DFT results

SiHCl3 adsorbed on Si-terminated Mo3Si(110)
functional: RPBE//rev-vdW-DF2
remark: the same calculation in rev-vdW-DF2 missed its lab check
adsorbate binding energy (negative = attractive): 0.21 eV
formation energy w.r.t. HCl(g) + SiH4(g) + H2(g): -1.93 eV

HfI4 adsorption complex on OH-covered amorphous SiO2, with 4.1 OH groups/nm², molecular adsorption, coverage 0.69 nm⁻²
functional: r²SCAN+rVV10
remark: this method missed its lab check; one small patch, and a learned potential made the glass; the surface is metastable, as it has a lower form
electronic adsorption energy ΔE_ads, exothermic negative: -1.36 eV

RuO4/fluorinated α-Al2O3(0001) (15.3 bridging F nm⁻²), molecular adsorption, coverage 0.73 nm⁻²
functional: rev-vdW-DF2//r²SCAN+rVV10
remark: not checked against measurements
electronic adsorption energy ΔE_ads, exothermic negative: -0.23 eV

CO/hydroxylated m-HfO2(-111), OH density 2.3 nm⁻² terminal and 2.3 nm⁻² bridging, molecular adsorption, coverage 0.76 nm⁻²
functional: RPA@PBEsol//r²SCAN+rVV10
remark: not checked against measurements
electronic adsorption energy ΔE_ads, exothermic negative: -0.44 eV

atomic Cl adsorbed on fluorinated wurtzite ZnO(0001), with 5.6 bridging F per nm², coverage of 0.92 nm⁻²
functional: RPBE-D3//r²SCAN+rVV10
remark: not checked against measurements; a self-trapped state could be lower; the gap nearly closes, so it's sensitive to the cell and method; the slab has an unscreened polarization field; a bond of the surface opens
electronic adsorption energy ΔE_ads, exothermic negative: -1.79 eV
adsorption energy using one-half the total energy of free Cl2 as the zero: -0.50 eV

H2S adsorbed on bare NiSi(010), in the setting Pnma, whose b is the shortest axis, coverage 0.89 per nm², intact
functional: RPBE
remark: not checked against measurements; the thin slab distorts; the surface is metastable, as it has a lower form; at best metastable, as a reacted form is lower in r2SCAN+rVV10; a bond of the surface opens
electronic adsorption energy ΔE_ads, exothermic negative: -0.41 eV

N2 on clean Mo(110), molecular adsorption, coverage 0.89 nm⁻²
functional: r²SCAN+rVV10
remark: this method missed its lab check
electronic adsorption energy ΔE_ads, exothermic negative: -1.80 eV

C2H4(ads) on Ru(10-11)
functional: RPBE//rev-vdW-DF2
remark: the same calculation in rev-vdW-DF2 missed its lab check
adsorbate binding energy (negative = attractive): -0.77 eV
formation energy referenced to gas-phase CH4 and H2: 1.65 eV

AlMeCl2 adsorbed on hydroxylated monoclinic ZrO2(-111), with 4.5 bridging OH per nm², molecular adsorption, coverage 0.75 nm⁻²
functional: RPBE-D3//r²SCAN+rVV10
remark: not checked against measurements; counts from the monomer, though the vapour can be largely dimers; a bond of the surface opens
electronic adsorption energy ΔE_ads, exothermic negative: -2.68 eV

trisilylamine adsorbed on a free monolayer of MoS2, coverage 0.72 per nm², intact
functional: HSE06-D3//r²SCAN+rVV10
remark: not checked against measurements
electronic adsorption energy ΔE_ads, exothermic negative: -0.80 eV

Al(CH3)3 on Al-terminated θ-CuAl2(001)
functional: RPBE//rev-vdW-DF2
remark: the same calculation in rev-vdW-DF2 missed its lab check
adsorbate binding energy (negative = attractive): -0.21 eV
formation energy (reference species: Al(s), CH4(g), H2(g)): 1.90 eV

SiH4 adsorbed on Co/Si-terminated CoSi(100) precovered with 20.5 Co per nm², 1.17 nm² cell
functional: RPBE//rev-vdW-DF2
remark: the same calculation in rev-vdW-DF2 missed its lab check on clean surfaces; it may split as it lands
adsorbate binding energy (negative = attractive): -1.00 eV